r²SCAN with half a core hole gives an O atom (neighbours In at 2.08 Å (which has 5 O), In at 2.12 Å (5 O), In at 2.24 Å (6 O), In at 2.27 Å (6 O); 3.43 Å from the defect) at an O vacancy (charge +2; the missing O was bonded to 4 In; nearest metals In at 2.3 Å, In at 2.5 Å, In at 2.6 Å, In at 2.7 Å and Zn at 3.2 Å) in amorphous oxide of In and Zn in the atomic ratio 5:1 (1 eV broadening, energy scale calibrated to ZnO's measured peak) (remark: not checked against measurements; a learned potential made the glass) an O K-edge absorption cross section at the 1st of 3 peaks of 1.12 Mb, an O K-edge XAS intensity at the top of peak 2 of 3 (as a cross section) of 0.88 Mb and a peak absorption cross section σ_peak at the oxygen K edge (3rd peak out of 3) of 0.69 Mb.

r²SCAN with a full core hole predicts that an O atom (neighbours Zn at 1.88 Å (which has 3 O), Zn at 1.99 Å (4 O), In at 2.25 Å (6 O), In at 2.53 Å (5 O); 2.4 Å from the defect) at an O vacancy (charge +2; the missing O was bonded to 1 Ga and 3 Zn; nearest metals Zn at 2.1 Å, Zn at 2.3 Å, Ga at 2.9 Å, Zn at 2.9 Å and Zn at 3.4 Å) in amorphous phase of In-Ga-Zn-O with 1:1:2 cation stoichiometry (1 eV broadening, energy scale calibrated to ZnO's measured peak) (remark: not checked against measurements; a learned potential made the glass) has an O K-edge absorption cross section at the 1st of 3 peaks of 1.31 Mb, an O K-edge XAS intensity at the top of peak 2 of 3 (as a cross section) of 0.80 Mb and a peak absorption cross section σ_peak at the oxygen K edge (3rd peak out of 3) of 0.42 Mb.

r²SCAN with half a core hole predicts that an O atom (neighbours Zn at 2.01 Å (which has 4 O), Zn at 2.01 Å (4 O), Zn at 2.02 Å (4 O), Zn at 2.06 Å (4 O)) in amorphous oxide of Ga and Zn in the atomic ratio 1:5 (defect-free, quenched sample 4, 1 eV broadening, energy scale calibrated to ZnO's measured peak) (remark: not checked against measurements; a learned potential made the glass) has an O K-edge absorption cross section at the 1st of 4 peaks of 1.23 Mb, an O K-edge XAS intensity at the top of peak 2 of 4 (as a cross section) of 1.20 Mb, a peak absorption cross section σ_peak at the oxygen K edge (3rd peak out of 4) of 0.51 Mb and a peak absorption cross section σ_peak at the oxygen K edge (4th peak out of 4) of 0.41 Mb.

r²SCAN with a full core hole predicts that an O atom (neighbours Zn at 1.94 Å (which has 3 O), Ga at 1.94 Å (4 O), Ga at 1.97 Å (4 O), Zn at 2.37 Å (4 O); 2.0 Å from the defect) at an O vacancy (charge +2; the missing O was bonded to 2 Ga and 1 Zn; nearest metals Ga at 1.6 Å, Ga at 2.0 Å, Zn at 2.4 Å, Ga at 3.3 Å and Zn at 3.3 Å) in amorphous phase of In-Ga-Zn-O with 1:3:6 cation stoichiometry (1 eV broadening, energy scale calibrated to ZnO's measured peak) (remark: not checked against measurements; a learned potential made the glass; includes a lasting rearrangement of the glass) has an O K-edge absorption cross section at the 1st of 2 peaks of 1.22 Mb and an O K-edge XAS intensity at the top of peak 2 of 2 (as a cross section) of 0.95 Mb.

r²SCAN with half a core hole predicts that an O atom (neighbours Zn at 2.04 Å (which has 4 O), In at 2.11 Å (5 O), In at 2.15 Å (6 O), In at 2.20 Å (5 O)) in underdense amorphous InGaZnO4 of density 4.75 g/cm³ (defect-free, quenched sample 5, 1 eV broadening, energy scale calibrated to ZnO's measured peak) (remark: not checked against measurements; a learned potential made the glass) has an O K-edge absorption cross section at the 1st of 3 peaks of 0.97 Mb, an O K-edge XAS intensity at the top of peak 2 of 3 (as a cross section) of 0.95 Mb and a peak absorption cross section σ_peak at the oxygen K edge (3rd peak out of 3) of 0.88 Mb.

LAK with a full core hole on r²SCAN geometries predicts that an O atom (neighbours Ga at 1.82 Å (which has 4 O), Ga at 1.92 Å (5 O), Ga at 1.94 Å (4 O); 2.7 Å from the defect) at an O vacancy (charge 0; the missing O was bonded to 2 Ga and 1 Zn; nearest metals Zn at 1.5 Å, Ga at 1.6 Å, Ga at 1.8 Å, Ga at 3.1 Å and Ga at 3.3 Å) in amorphous oxide of Ga and Zn in the atomic ratio 2:1 (1 eV broadening, energy scale calibrated to ZnO's measured peak) (remark: not checked against measurements; a learned potential made the glass) has an O K-edge absorption cross section at the 1st of 2 peaks of 1.33 Mb and an O K-edge XAS intensity at the top of peak 2 of 2 (as a cross section) of 0.77 Mb.

r²SCAN with a full core hole predicts that an O atom (neighbours Ga at 1.86 Å (which has 4 O), Ga at 1.86 Å (4 O), Ga at 1.89 Å (4 O)) in amorphous oxide of Ga and Zn in the atomic ratio 1:1 (defect-free, quenched sample 1, 1 eV broadening, energy scale calibrated to ZnO's measured peak) (remark: not checked against measurements; a learned potential made the glass) has an O K-edge absorption cross section at the 1st of 3 peaks of 1.17 Mb, an O K-edge XAS intensity at the top of peak 2 of 3 (as a cross section) of 1.15 Mb and a peak absorption cross section σ_peak at the oxygen K edge (3rd peak out of 3) of 0.42 Mb.

LAK with a full core hole on r²SCAN geometries predicts that an O atom (neighbours Zn at 1.93 Å (which has 4 O), Zn at 2.05 Å (5 O), Zn at 2.05 Å (6 O), In at 2.12 Å (6 O)) in amorphous oxide of In and Zn in the atomic ratio 1:1 (defect-free, quenched sample 6, 1 eV broadening, energy scale calibrated to ZnO's measured peak) (remark: not checked against measurements; a learned potential made the glass) has an O K-edge absorption cross section at the 1st of 2 peaks of 1.13 Mb and an O K-edge XAS intensity at the top of peak 2 of 2 (as a cross section) of 0.84 Mb.

LAK with a full core hole on r²SCAN geometries predicts that an O atom (neighbours Ga at 1.81 Å (which has 4 O), Zn at 1.95 Å (4 O), In at 2.04 Å (5 O)) in amorphous phase of In-Ga-Zn-O with 2:1:1 cation stoichiometry (defect-free, quenched sample 5, 1 eV broadening, energy scale calibrated to ZnO's measured peak) (remark: not checked against measurements; a learned potential made the glass) has an O K-edge absorption cross section at the 1st of 4 peaks of 0.75 Mb, an O K-edge XAS intensity at the top of peak 2 of 4 (as a cross section) of 0.91 Mb, a peak absorption cross section σ_peak at the oxygen K edge (3rd peak out of 4) of 0.74 Mb and a peak absorption cross section σ_peak at the oxygen K edge (4th peak out of 4) of 0.55 Mb.

LAK with a full core hole on r²SCAN geometries gives an O atom (of a hydroxyl; neighbours Zn at 1.99 Å (which has 4 O), Zn at 2.07 Å (4 O), In at 2.17 Å (5 O); H at 1.022 Å; 1.02 Å from the defect) at interstitial H (charge +1; as a hydroxyl; nearest metals Zn at 2.4 Å, Zn at 2.5 Å, Zn at 2.5 Å, Zn at 2.6 Å and In at 2.7 Å) in amorphous In-Zn oxide (In:Zn = 1:5) (1 eV broadening, energy scale calibrated to ZnO's measured peak) (remark: not checked against measurements; a learned potential made the glass) an O K-edge absorption cross section at the 1st of 3 peaks of 0.87 Mb, an O K-edge XAS intensity at the top of peak 2 of 3 (as a cross section) of 1.56 Mb and a peak absorption cross section σ_peak at the oxygen K edge (3rd peak out of 3) of 0.50 Mb.

r²SCAN with a full core hole predicts that an O atom (neighbours Ga at 1.85 Å (which has 4 O), Ga at 1.85 Å (4 O), Ga at 1.92 Å (5 O)) in amorphous phase of In-Ga-Zn-O with 1:4:1 cation stoichiometry (defect-free, quenched sample 1, 1 eV broadening, energy scale calibrated to ZnO's measured peak) (remark: not checked against measurements; a learned potential made the glass) has an absorption cross-section at the only O K-edge peak of 1.23 Mb.

r²SCAN with half a core hole predicts that an O atom (neighbours In at 2.08 Å (which has 5 O), In at 2.20 Å (6 O), In at 2.29 Å (5 O), In at 2.45 Å (6 O); 2.32 Å from the defect) at an O vacancy (charge +2; the missing O was bonded to 4 In; nearest metals In at 2.5 Å, In at 2.5 Å, In at 2.5 Å, In at 2.7 Å and In at 3.5 Å) in amorphous In2O3 (1 eV broadening, energy scale calibrated to ZnO's measured peak) (remark: not checked against measurements; a learned potential made the glass) has an O K-edge absorption cross section at the 1st of 3 peaks of 0.88 Mb, an O K-edge XAS intensity at the top of peak 2 of 3 (as a cross section) of 0.90 Mb and a peak absorption cross section σ_peak at the oxygen K edge (3rd peak out of 3) of 0.41 Mb.

r²SCAN with a full core hole gives an O atom (neighbours Ga at 1.82 Å (which has 4 O), Ga at 1.93 Å (5 O), Ga at 2.01 Å (5 O)) in amorphous oxide of In and Ga in the atomic ratio 1:2 (defect-free, quenched sample 5, 1 eV broadening, energy scale calibrated to ZnO's measured peak) (remark: not checked against measurements; a learned potential made the glass) an O K-edge absorption cross section at the 1st of 2 peaks of 1.26 Mb and an O K-edge XAS intensity at the top of peak 2 of 2 (as a cross section) of 0.73 Mb.

r²SCAN with half a core hole gives an O atom (of a hydroxyl; neighbours Ga at 2.01 Å (which has 5 O), In at 2.18 Å (6 O), In at 2.38 Å (6 O); H at 0.972 Å; 0.97 Å from the defect) at interstitial H (charge +1; as a hydroxyl; nearest metals Ga at 2.5 Å, In at 2.6 Å, In at 2.8 Å, In at 2.8 Å and In at 3.1 Å) in amorphous phase of In-Ga-Zn-O with 2:3:1 cation stoichiometry (1 eV broadening, energy scale calibrated to ZnO's measured peak) (remark: not checked against measurements; a learned potential made the glass) an O K-edge absorption cross section at the 1st of 2 peaks of 1.35 Mb and an O K-edge XAS intensity at the top of peak 2 of 2 (as a cross section) of 1.17 Mb.

r²SCAN with half a core hole gives an O atom (neighbours In at 2.06 Å (which has 5 O), In at 2.08 Å (4 O), In at 2.09 Å (5 O)) in amorphous In-Zn oxide (In:Zn = 1:2) (defect-free, quenched sample 2, 1 eV broadening, energy scale calibrated to ZnO's measured peak) (remark: not checked against measurements; a learned potential made the glass) an O K-edge absorption cross section at the 1st of 2 peaks of 1.05 Mb and an O K-edge XAS intensity at the top of peak 2 of 2 (as a cross section) of 1.03 Mb.

r²SCAN with half a core hole predicts that an O atom (of a hydroxyl; neighbours Zn at 2.00 Å (which has 4 O), Zn at 2.05 Å (4 O), Zn at 2.34 Å (5 O); H at 0.981 Å; 0.98 Å from the defect) at interstitial H (charge +1; as a hydroxyl; nearest metals Zn at 2.3 Å, Zn at 2.4 Å, Ga at 2.6 Å, Zn at 2.7 Å and Zn at 3.1 Å) in amorphous oxide of Ga and Zn in the atomic ratio 1:2 (1 eV broadening, energy scale calibrated to ZnO's measured peak) (remark: not checked against measurements; a learned potential made the glass; includes a lasting rearrangement of the glass) has an O K-edge absorption cross section at the 1st of 2 peaks of 1.47 Mb and an O K-edge XAS intensity at the top of peak 2 of 2 (as a cross section) of 0.48 Mb.

r²SCAN with half a core hole predicts that an O atom (neighbours Ga at 1.83 Å (which has 4 O), Zn at 1.93 Å (4 O), In at 2.16 Å (5 O)) in amorphous phase of In-Ga-Zn-O with 3:1:1 cation stoichiometry (defect-free, quenched sample 6, 1 eV broadening, energy scale calibrated to ZnO's measured peak) (remark: not checked against measurements; a learned potential made the glass) has an O K-edge absorption cross section at the 1st of 2 peaks of 0.96 Mb and an O K-edge XAS intensity at the top of peak 2 of 2 (as a cross section) of 1.17 Mb.

r²SCAN with a full core hole predicts that an O atom (neighbours Ga at 1.88 Å (which has 4 O), Ga at 1.89 Å (5 O), Ga at 1.91 Å (5 O)) in amorphous In-Ga oxide (In:Ga = 1:5) (defect-free, quenched sample 5, 1 eV broadening, energy scale calibrated to ZnO's measured peak) (remark: not checked against measurements; a learned potential made the glass) has an absorption cross-section at the only O K-edge peak of 1.54 Mb.

r²SCAN with a full core hole gives an O atom (neighbours Ga at 1.89 Å (which has 4 O), Zn at 1.93 Å (4 O), In at 2.09 Å (6 O)) in amorphous phase of In-Ga-Zn-O with 3:2:1 cation stoichiometry (defect-free, quenched sample 5, 1 eV broadening, energy scale calibrated to ZnO's measured peak) (remark: not checked against measurements; a learned potential made the glass) an O K-edge absorption cross section at the 1st of 3 peaks of 1.00 Mb, an O K-edge XAS intensity at the top of peak 2 of 3 (as a cross section) of 0.80 Mb and a peak absorption cross section σ_peak at the oxygen K edge (3rd peak out of 3) of 0.61 Mb.

r²SCAN with a full core hole gives an O atom (neighbours In at 2.03 Å (which has 5 O), In at 2.05 Å (5 O), In at 2.24 Å (6 O)) in amorphous In-Ga-Zn oxide (In:Ga:Zn = 5:1:6) (defect-free, quenched sample 6, 1 eV broadening, energy scale calibrated to ZnO's measured peak) (remark: not checked against measurements; a learned potential made the glass) an O K-edge absorption cross section at the 1st of 3 peaks of 0.89 Mb, an O K-edge XAS intensity at the top of peak 2 of 3 (as a cross section) of 0.80 Mb and a peak absorption cross section σ_peak at the oxygen K edge (3rd peak out of 3) of 0.35 Mb.

r²SCAN with half a core hole predicts that an O atom (neighbours In at 2.06 Å (which has 5 O), In at 2.06 Å (5 O), In at 2.11 Å (6 O); 2.77 Å from the defect) at an O vacancy (charge 0; the missing O was bonded to 3 In and 1 Ga; nearest metals Ga at 1.5 Å, In at 2.0 Å, In at 2.4 Å, In at 2.5 Å and Ga at 3.5 Å) in amorphous oxide of In and Ga in the atomic ratio 1:1 (1 eV broadening, energy scale calibrated to ZnO's measured peak) (remark: not checked against measurements; a learned potential made the glass) has an O K-edge absorption cross section at the 1st of 3 peaks of 1.09 Mb, an O K-edge XAS intensity at the top of peak 2 of 3 (as a cross section) of 0.73 Mb and a peak absorption cross section σ_peak at the oxygen K edge (3rd peak out of 3) of 0.41 Mb.

r²SCAN with a full core hole gives an O atom (neighbours Zn at 1.97 Å (which has 4 O), Zn at 2.10 Å (5 O), In at 2.10 Å (6 O), In at 2.15 Å (5 O)) in amorphous phase of In-Ga-Zn-O with 5:1:3 cation stoichiometry (defect-free, quenched sample 6, 1 eV broadening, energy scale calibrated to ZnO's measured peak) (remark: not checked against measurements; a learned potential made the glass) an O K-edge absorption cross section at the 1st of 3 peaks of 0.98 Mb, an O K-edge XAS intensity at the top of peak 2 of 3 (as a cross section) of 0.69 Mb and a peak absorption cross section σ_peak at the oxygen K edge (3rd peak out of 3) of 0.77 Mb.

r²SCAN with half a core hole predicts that an O atom (neighbours In at 2.00 Å (which has 4 O), In at 2.12 Å (6 O), In at 2.16 Å (6 O); 2.0 Å from the defect) at an O vacancy (charge +2; the missing O was bonded to 3 In and 1 Zn; nearest metals In at 2.0 Å, Zn at 2.4 Å, In at 2.5 Å, In at 2.6 Å and Zn at 3.2 Å) in amorphous oxide of In and Zn in the atomic ratio 2:1 (1 eV broadening, energy scale calibrated to ZnO's measured peak) (remark: not checked against measurements; a learned potential made the glass) has an O K-edge absorption cross section at the 1st of 4 peaks of 1.09 Mb, an O K-edge XAS intensity at the top of peak 2 of 4 (as a cross section) of 0.74 Mb, a peak absorption cross section σ_peak at the oxygen K edge (3rd peak out of 4) of 0.73 Mb and a peak absorption cross section σ_peak at the oxygen K edge (4th peak out of 4) of 0.45 Mb.

r²SCAN with a full core hole gives an O atom (neighbours Zn at 1.95 Å (which has 4 O), Zn at 2.05 Å (5 O), In at 2.14 Å (4 O), In at 2.27 Å (6 O); 1.93 Å from the defect) at an O vacancy (charge +2; the missing O was bonded to 1 In and 3 Zn; nearest metals Zn at 2.3 Å, In at 2.3 Å, Zn at 2.6 Å, Zn at 2.7 Å and Zn at 2.7 Å) in amorphous oxide of In and Zn in the atomic ratio 1:3 (1 eV broadening, energy scale calibrated to ZnO's measured peak) (remark: not checked against measurements; a learned potential made the glass) an O K-edge absorption cross section at the 1st of 3 peaks of 1.03 Mb, an O K-edge XAS intensity at the top of peak 2 of 3 (as a cross section) of 0.53 Mb and a peak absorption cross section σ_peak at the oxygen K edge (3rd peak out of 3) of 0.44 Mb.

r²SCAN with half a core hole gives an O atom (neighbours In at 2.05 Å (which has 5 O), In at 2.11 Å (6 O), In at 2.12 Å (5 O)) in amorphous oxide of In and Ga in the atomic ratio 3:1 (defect-free, quenched sample 8, 1 eV broadening, energy scale calibrated to ZnO's measured peak) (remark: not checked against measurements; a learned potential made the glass) an O K-edge absorption cross section at the 1st of 5 peaks of 1.15 Mb, an O K-edge XAS intensity at the top of peak 2 of 5 (as a cross section) of 1.11 Mb, a peak absorption cross section σ_peak at the oxygen K edge (3rd peak out of 5) of 0.66 Mb, a peak absorption cross section σ_peak at the oxygen K edge (4th peak out of 5) of 0.64 Mb and a peak absorption cross section σ_peak at the oxygen K edge (5th peak out of 5) of 0.57 Mb.

LAK with a full core hole on r²SCAN geometries predicts that an O atom (neighbours Ga at 1.79 Å (which has 4 O), Zn at 1.94 Å (5 O), Ga at 1.97 Å (6 O)) in amorphous Ga-Zn oxide (Ga:Zn = 5:1) (defect-free, quenched sample 3, 1 eV broadening, energy scale calibrated to ZnO's measured peak) (remark: not checked against measurements; a learned potential made the glass) has an O K-edge absorption cross section at the 1st of 5 peaks of 1.07 Mb, an O K-edge XAS intensity at the top of peak 2 of 5 (as a cross section) of 0.82 Mb, a peak absorption cross section σ_peak at the oxygen K edge (3rd peak out of 5) of 0.58 Mb, a peak absorption cross section σ_peak at the oxygen K edge (4th peak out of 5) of 0.50 Mb and a peak absorption cross section σ_peak at the oxygen K edge (5th peak out of 5) of 0.45 Mb.

r²SCAN with a full core hole predicts that an O atom (neighbours Ga at 1.85 Å (which has 4 O), Ga at 1.91 Å (5 O), In at 2.27 Å (6 O)) in amorphous phase of In-Ga-Zn-O with 2:2:1 cation stoichiometry (defect-free, quenched sample 5, 1 eV broadening, energy scale calibrated to ZnO's measured peak) (remark: not checked against measurements; a learned potential made the glass) has an O K-edge absorption cross section at the 1st of 4 peaks of 1.41 Mb, an O K-edge XAS intensity at the top of peak 2 of 4 (as a cross section) of 0.88 Mb, a peak absorption cross section σ_peak at the oxygen K edge (3rd peak out of 4) of 0.54 Mb and a peak absorption cross section σ_peak at the oxygen K edge (4th peak out of 4) of 0.37 Mb.

r²SCAN with a full core hole predicts that an O atom (neighbours Ga at 1.84 Å (which has 4 O), Zn at 1.93 Å (4 O), In at 2.15 Å (5 O)) in amorphous phase of In-Ga-Zn-O with 1:3:2 cation stoichiometry (defect-free, quenched sample 6, 1 eV broadening, energy scale calibrated to ZnO's measured peak) (remark: not checked against measurements; a learned potential made the glass) has an O K-edge absorption cross section at the 1st of 3 peaks of 1.03 Mb, an O K-edge XAS intensity at the top of peak 2 of 3 (as a cross section) of 0.61 Mb and a peak absorption cross section σ_peak at the oxygen K edge (3rd peak out of 3) of 0.38 Mb.

LAK with a full core hole on r²SCAN geometries gives an O atom (neighbours Ga at 1.94 Å (which has 4 O), In at 2.17 Å (5 O), In at 2.18 Å (6 O), In at 2.24 Å (6 O)) in amorphous oxide of In and Ga in the atomic ratio 2:1 (defect-free, quenched sample 5, rearranged to a lower form, 1 eV broadening, energy scale calibrated to ZnO's measured peak) (remark: not checked against measurements; a learned potential made the glass) an O K-edge absorption cross section at the 1st of 2 peaks of 1.57 Mb and an O K-edge XAS intensity at the top of peak 2 of 2 (as a cross section) of 0.68 Mb.